RbNaOsCl6 (C2) by r2SCAN+rVV10 -> distance to the next valence band of its spin 0.48 eV
Sr3Fe2O5Cl2 (I4/mmm, #139) by r2SCAN+U -> distance to the next valence band of its spin 0.00 eV
K2EuP4O12 (I-4, #82) by r²SCAN -> distance to the next valence band of its spin 0.01 eV
Ba3InRuIrO9 (P63mc, #186) by r²SCAN -> distance to the next valence band of its spin 0.00 eV
Li2CeAlH8 (P-1, #2) by r²SCAN -> distance to the next valence band of its spin 0.97 eV, distance to the valence top of the other spin 0.99 eV
ZnAlMoO4 (Cmcm) by r2SCAN+U -> distance to the next valence band of its spin 0.00 eV
Cs3TlNi2F9 (P-3m1, #164) by r2SCAN+U -> distance to the next valence band of its spin 1.23 eV
Tl3NpF8 (Pm-3m, #221) by r²SCAN -> distance to the next valence band of its spin 0.00 eV
Ce3CuSiS7 (P63, #173) by r²SCAN -> distance to the next valence band of its spin 0.00 eV, distance to the valence top of the other spin 1.02 eV
Sr3O2(AsO4) (Cmc21) by r²SCAN -> distance to the next valence band of its spin 0.07 eV
C18H14MnN8O4 (P-1) by r2SCAN+rVV10 -> distance to the next valence band of its spin 0.08 eV, distance to the valence top of the other spin 0.80 eV
Ga2VBr8 (C2/m, #12) by r2SCAN+U+rVV10 -> distance to the next valence band of its spin 0.05 eV
RbKCuF6 (P312, #149) by r²SCAN -> distance to the next valence band of its spin 0.69 eV, distance to the valence top of the other spin 0.61 eV
MnVSb2O8 (Cmmm, #65) by r2SCAN+U -> distance to the next valence band of its spin 0.23 eV
Rb3Ce2PuS6 (C2/m) by r2SCAN+rVV10 -> distance to the next valence band of its spin 0.00 eV, distance to the valence top of the other spin 2.13 eV
Na2Mn2TiS6 (C2/m) by r²SCAN -> distance to the next valence band of its spin 0.03 eV
SrMnO3 (C2/m, #12) by r2SCAN+U -> distance to the next valence band of its spin 0.02 eV
Sr2Ag2USe5 (C2/m, #12) by r2SCAN+rVV10 -> distance to the next valence band of its spin 0.28 eV
RbTl2Ni2F7 (I4/mmm, #139) by r2SCAN+U -> distance to the next valence band of its spin 0.00 eV
SrMg14NiO16 (Pmmm, #47) by r2SCAN+U -> distance to the next valence band of its spin 0.29 eV
Cs2PuF6 (P-3m1, #164) by r²SCAN -> distance to the next valence band of its spin 0.00 eV, distance to the valence top of the other spin 2.69 eV
NiGaAtO6 (P-31c, #163) by r2SCAN+U -> distance to the next valence band of its spin 0.09 eV
Cs2KUTe4 (P2/m, #10) by r2SCAN+rVV10 -> distance to the next valence band of its spin 0.23 eV
C14H26MnO20S2 (P-1, #2) by r2SCAN+U+rVV10 -> distance to the next valence band of its spin 0.11 eV, distance to the valence top of the other spin 0.32 eV
K2U(PO4)2 (P-3) by r2SCAN+U -> distance to the next valence band of its spin 0.07 eV, distance to the valence top of the other spin 1.84 eV
CaMn3O6 (P21/c, #14) by r2SCAN+U -> distance to the next valence band of its spin 0.00 eV
BiFeF6 (R-3, #148) by r2SCAN+U -> distance to the next valence band of its spin 0.50 eV
CaNi2(P2O7)2 (P1, #1) by r2SCAN+U -> distance to the next valence band of its spin 0.02 eV
Ba3Rh2O9 (R-3c, #167) by r²SCAN -> distance to the next valence band of its spin 0.00 eV
Rb2NaRuF6 (Fm-3m) by r²SCAN -> distance to the next valence band of its spin 0.00 eV
Cs3CePu2Se6 (C2/m, #12) by r2SCAN+rVV10 -> distance to the next valence band of its spin 0.40 eV, distance to the valence top of the other spin 1.63 eV
K2Sc2USe6 (C2/m, #12) by r2SCAN+rVV10 -> distance to the next valence band of its spin 0.00 eV